PET-OMat-S (machine-learned potential) gives tetragonal MoGe2 (+1% (001) biaxial strain) a lowest optical phonon at the zone centre (negative if imaginary) of 163.2 cm⁻¹.
SCAN predicts that Ga1 Sb1 [I-4m2] has a density of states within about 0.2 eV of the Fermi level of 0.390 states/eV per atom and a mean Fermi velocity of 12.31 10⁵ m/s.
rev-vdW-DF2 predicts that O2 Si1 [Fd-3m] (at a pressure of 4.5 GPa) has an electron effective mass of 1.87 electron masses. Measurements on O2 Si1 (amorphous) find an electron mass of 0.5 m_e (film, tunnelling effective mass, thermally grown thin oxide, Fowler-Nordheim tunnelling).
GGA-PBEsol gives In1 Nb1 S4 [Cmmm] (at a pressure of 2 GPa) a volume of 22 Å³ per atom.